DFT results

| crystal | symmetry | system | functional | remark | result |
|---|---|---|---|---|---|
| α-AlF₃(011̄2) with a single AlF₃ ad-unit | - | ligand transfer F* + BCl3 → Cl* + BFCl2, which hands Cl to the added Al atom (originally bonded to 5 F; already with 2 Cl in place of as many F), 1.92 nm² surface cell | HSE06-D3(BJ)//r²SCAN+rVV10 | r2SCAN+rVV10 missed its lab check on barriers; a higher saddle may lie on the way; the barrier may be largely the molecule's release from another site | activation barrier relative to the adsorbed state 1.46 eV; E_TS relative to the separated reactants 0.43 eV; largest cumulative energy rise from any state to a later one on the reaction and desorption pathway 1.46 eV |
| La_Ga at the 180° domain wall parallel to (101̄0) in hexagonal wurtzite GaN | - | zigzag IDB*, defect charge 0 e, 1 defect/99 Å² of domain wall | r²SCAN+rVV10 | - | shortest La bond length at the most stable site at the domain wall 2.27 Å; Bader atomic charge of La in the minimum-energy configuration at the domain wall 1.85 e; d_min(La) in the preferred domain 2.28 Å; net Bader charge of La in the lower-energy domain 1.84 e |
| Sc-doped layered hexagonal GaN (8.33% of cation sites, layers held flat) | - | ε_xx = ε_yy = -3% referred to the wurtzite phase's (0001) plane, one SQS realization, Ga₄₄Sc₄N₄₈ | r²SCAN | not checked against measurements | film energy relative to the wurtzite-type film 628.7 meV per formula unit |
| rutile TiO₂ with 2 Ti replaced by Ta and 2 O by N in a supercell of 8 formula units | - | minimum-energy configuration among those examined, no residual stress, sp. gr. P1, rutile parent-cell axes (a ≤ b) | PBEsol | the same calculation in PBEsol on the r2SCAN+rVV10 structure missed its lab check | aa component of the electronic dielectric tensor 7.47; optical dielectric constant along the b axis 7.49; high-frequency dielectric constant along c 8.89 |
| fully oxygen-covered TiN(111), with the O adatoms extending the N sublattice and a third of them carrying H | - | C atom (bonded to 2 C and O) of intact adsorbed hexafluoroacetylacetone (enol), θ = 1.08 nm⁻² | RPBE ΔSCF on r²SCAN+rVV10 geometries | not checked against measurements; an idealized termination; a bond of the surface opens | core-level C 1s binding-energy shift (relative to C bonded to O and 2 C in gaseous Hhfac, 1.31, 1.36 and 1.52 Å from its heavy neighbours, after adding the adsorbate-free surface's work function) -4.70 eV |
| amorphous 10:1:1 indium-gallium-zinc oxide | - | O atom (neighbours In at 2.06 Å (which has 5 O), In at 2.09 Å (6 O), In at 2.10 Å (5 O)), sample 1, generated by quenching, no defect introduced, smeared by 1 eV, energy axis anchored to the peak position measured for ZnO | r²SCAN with a full core hole | such values missed their lab check; a learned potential made the glass | O K-edge XANES onset energy at σ = 0.25 Mb 531.33 eV; E_centroid (O K-edge XAS, 528–548 eV) 538.14 eV; photon energy of the 1st of 4 absorption maxima at the oxygen K edge 533.0 eV; position of the 2nd of 4 oxygen K-edge absorption peaks 535.7 eV; O K-edge photoabsorption peak location (no. 3 of 4) 539.2 eV; energy of the 4th of 4 peaks in the oxygen K-edge X-ray absorption spectrum 543.7 eV |
| gaseous TiCl2(OEt)⁺ | - | singlet, cation of: dichloro(ethoxo)titanium | ωB97X-D3(BJ) | - | q_Hirshfeld(Ti) 0.86 e; per-atom Cl Hirshfeld charge -0.01 e; q_Hirshfeld(OEt) 0.15 e |
| the aqueous cleavage of the Ga-O bond of Ga(OH)2(H2O)-OGa(OH)2(H2O) (a cluster model of Ga2O3) by H3PO4 | - | 3 further explicit waters, etchant at 1 mol/L, an alternative to the lowest path found, a path on which the metal first binds the new group | PBE0-D3(BJ)/SMD//B3LYP-D4 | this method missed its lab check; the metal has fewer neighbors than in many solids, so may react far more easily than its film; the metal may hold too few waters; ωB97M-V's barriers on metals are below measured ones; forms with a further bridge, which can be much lower, were left out | effective activation Gibbs energy at 25 °C (maximum rise above the lowest preceding minimum, reactants included) 27.9 kJ/mol |
| clean Ge-terminated Si(001)-(2×1) | - | reaction Al (adatom) + Ge (top layer) → Al (top layer) + Ge (adatom) (an adatom's exchange into the top layer), 2.36 nm² surface cell | HSE06-D3(BJ)//r²SCAN+rVV10 | not checked against measurements | energy of the products relative to the reactants 0.12 eV |
| 4H-SiC | P63mc | F on C's site, 4H polytype, charge +2, spin 1/2, on the quasi-cubic site of C, about Cs symmetry, nucleus: Si with 4 C at 1.88 to 1.92 Å, 2.9 Å from the atom with the most spin, mean of 2 alike | r²SCAN on HSE06 geometries | this charge is never the stable one | site spin magnetisation (Voronoi-cell integration) 0.009 electrons |
| amorphous InGaO_x (In/Ga = 3/1) | - | O atom (bonded to 2 In and 1 Ga; 3.48 Å from the defect) at interstitial H (charge +1; as a hydroxyl; nearest metals Ga at 2.4 Å, In at 2.5 Å, Ga at 2.5 Å, In at 2.5 Å and In at 2.6 Å) | HSE06 on r²SCAN geometries | such values missed their lab check; a learned potential made the glass; the structure isn't a minimum in HSE06 | ¹⁷O NMR quadrupolar coupling parameter C_Q 5.76 MHz |
| m-HfO₂ | - | point defect Li_Hf, total magnetization (μB): 0 for q = -1, 1 for q = -2, metastable minimum for q = -2 | HSE06 + one-dimensional multiphonon theory | one charge is never the lowest (negative U); the carrier changes its orbital on the way; one vibration describes it poorly; from an extrapolated curve; such values missed their lab check badly, and real capture can be far faster | electron capture cross section by direct multiphonon emission at 300 K for the defect in charge state -1 1.2e-18 cm²; electron capture cross section by direct multiphonon emission at 150 K for the defect in charge state -1 3e-19 cm²; electron capture cross section by direct multiphonon emission at 450 K for the defect in charge state -1 2.4e-18 cm²; C_n (300 K, direct multiphonon capture, defect charge q = -1 before capture) 1.2e-11 cm³/s; local Arrhenius activation energy of the electron-capture cross-section σ_n at about 300 K, trap charge -1 before capture 0.05 eV |
| unimolecular decomposition of RuCl₂(NH₂)(g) to RuCl(NH₂)(g) and Cl(g) | - | - | r²SCAN-D4//ωB97X-D3(BJ) | not checked against measurements | BDE at 0 K 3.32 eV |
| low-cristobalite SiO₂(101) with 4.9 single silanol groups per square nanometre | - | reaction O-H* + MoOCl4 → O-MoCl4(OH)* (addition across a double bond), 1.63 nm² surface cell | r²SCAN+rVV10 | - | d(H-O) of the new bond, product 1.01 Å; d(Mo-O) of the new bond, product 1.87 Å |
| amorphous InGaZnO₄ | - | O atom (bonded to 2 Ga and 1 Zn at 1.85 to 1.95 Å) (the higher in coupling of 2 such), defect-free, melt-quenched sample 8 | HSE06 on r²SCAN geometries | such values missed their lab check; a learned potential made the glass | ¹⁷O NMR quadrupolar coupling parameter C_Q 5.00 MHz |
| monoclinic ZrO₂ (P21/c) | - | +1% biaxial strain relative to the polar phase's (011) plane, lowest-energy orientation for this phase | r²SCAN+rVV10 | - | volume/cation 34.86 Å3; (σ_xx + σ_yy)/2 with z along the plane normal, tensile positive 0.0 GPa |
| ScF3(100) at its fivefold site | - | reaction Sc* + 3 F* + 2 pyridine(g) → Sc vacancy + ScF3(py)2(g) (py = pyridine) at a top Sc atom (originally bonded to 5 F), 1.62 nm² cell | r²SCAN+rVV10 | not checked against measurements; the vacancy's form may be peculiar to r2SCAN+rVV10 | energy of the overall reaction per atom removed 2.69 eV |
| gas-phase ion-pair formation e⁻ + InMe(SH) → In(SH)⁺ + CH3⁻ + e⁻ | - | - | PBE0-D3(BJ)//ωB97X-D3(BJ) | not checked against measurements | thermodynamic energy threshold E_thr at 0 K 9.38 eV |
| amorphous In-Ga-Zn oxide (In:Ga:Zn = 4:2:3) | - | Zn atom (bonded to 4 O; 2.83 Å from the defect) at an O vacancy holding one H (charge +1; as H on metal; the missing O was bonded to 3 In; nearest metals In at 2.0 Å, In at 2.5 Å, Zn at 2.8 Å, In at 2.9 Å and In at 3.3 Å) | LAK on r²SCAN geometries | such values missed their lab check; a learned potential made the glass | C_Q(⁶⁷Zn) -20.3 MHz |
| Mn diffusion in bulk Cu | - | - | PBEsol | the same calculation in r2SCAN missed its lab check | migration energy of the Mn–vacancy pair on Cu sites 0.78 eV |
| gaseous Ir(C2H4)2⁺ | - | singlet, cation of: bis(ethylene)iridium | PBE0-D3(BJ)//ωB97X-D3(BJ) | a ground state's spin is unsure; the ion may have a lower form | triplet energy relative to the singlet (without ZPE) 0.27 eV |
| bare Ru(0001) | - | reaction [C6H15O3Si]* + Ru(tmm)(CO)3 → [C6H15O3Si]Ru(tmm)(CO)2* + CO (Ru(tmm)(CO)3 = tricarbonyl(trimethylenemethane)ruthenium) at a full inhibitor layer of trimethoxy(propyl)silane (bound by Si(nPr)(OMe)3 → SiC6H15O3* + ½ H2; 1.9 per nm²), 1.57 nm² cell | r²SCAN+rVV10 | an unconfirmed saddle | reacting Ru-O distance at the transition state 3.27 Å; reacting Ru-C distance at the transition state 3.30 Å |
| vapor-phase CH₂FCHF₂ splitting into neutral CHF₂ and CH₂F fragments | - | parent molecule: 1,1,2-trifluoroethane | PBE0-D3(BJ)//ωB97X-D3(BJ) | not checked against measurements | BDE at 0 K 3.81 eV |
| Au₂YSi₂ | I4/mmm | cell and coordinates from the r²SCAN meta-GGA | PBEsol + Boltzmann transport with a constant mean free path | the same calculation in r2SCAN missed its lab check | apparent charge-carrier density from the modulus of the mean Hall constant at 295 K 1.91 ×10²² cm⁻³; Hall mobility per nm of mean free path at 295 K 1.96 cm²/Vs |